AsSe2 (P21) / r²SCAN+rVV10 / volume 26 Å³ per atom
HgZnTeS (R3m) / r²SCAN+rVV10 / shear modulus 19 GPa / Young's modulus 51 GPa
orthorhombic HoRhO3 / r2SCAN meta-GGA / energy of formation -2.5 eV per atom
Bi6 O12 V1 (R-3, No. 148) / r2SCAN meta-GGA / volume 15 Å³ per atom
CaSc2S4 (Pnma) / r2SCAN meta-GGA / shear modulus 41 GPa / Young's modulus 104 GPa
B3 CaS(210) / r2SCAN meta-GGA / surface energy 0.7 J/m²
Fe13 Si3 (Pm-3m, No. 221) / r²SCAN+DMFT at 600 K with a fixed double counting, paramagnetic, with an assumed rate for phonons / paramagnet's resistivity at 600 K by DMFT 152 μΩ cm / paramagnet's Seebeck coefficient at 600 K by DMFT -16 μV/K
Ga1 Gd3 O6 (Cmc21, No. 36) / r2SCAN meta-GGA / density 7.64 g/cm³ / energy above competing phases -9 meV/atom / cohesive energy 6.54 eV/atom
FeSi-type OsSi (P213) / r2SCAN meta-GGA / lattice thermal conductivity in its best direction at 300 K by the Boltzmann equation in r2SCAN 18.04 W/(m K)
Ca1 S3 (Aea2, No. 41) / r²SCAN+rVV10 / energy of formation -1.2 eV per atom
Ga3 Sn1 Sr2 (P3m1, No. 156) / r2SCAN meta-GGA / bulk modulus 45 GPa
Ga1 Nd1 Te2 (P21/m, No. 11) / r²SCAN+rVV10 / density 6.90 g/cm³ / energy above competing phases 23 meV/atom
K1 Li1 S1 (P63/mmc, No. 194) / r²SCAN+rVV10 / net moment 0.0 μB per atom
Ca1 Cu2 O2 (I41/amd, No. 141) / BSE on r²SCAN / linear dichroism of the O K edge 1.73 Mb / depth of the O K edge's first peak under the conduction band by the Bethe-Salpeter equation -0.5 eV
Ge2 O7 Sr3 (P21/c, No. 14) / r²SCAN+rVV10 / density 4.47 g/cm³ / energy above competing phases 13 meV/atom / cohesive energy 5.52 eV/atom
C2 Nb3 (R-3m, No. 166), spin-orbit: if heavy / r2SCAN meta-GGA / phonon-limited resistivity at 300 K along the best direction in r2SCAN, with any correction for spin-orbit coupling 13.93 μΩ cm / ratio of the highest to the lowest resistivity by direction in r2SCAN, with any correction for spin-orbit coupling 1.38 / phonon-limited resistivity at 77 K by Ziman's formula in r2SCAN, with any correction for spin-orbit coupling 1.47 μΩ cm / rise of the phonon-limited resistivity with temperature at 300 K 0.451 % per K / Drude lifetime of the electrons at 300 K in r2SCAN, with any correction for spin-orbit coupling 10.8 fs / plasma energy in r2SCAN, with any correction for spin-orbit coupling 5.14 eV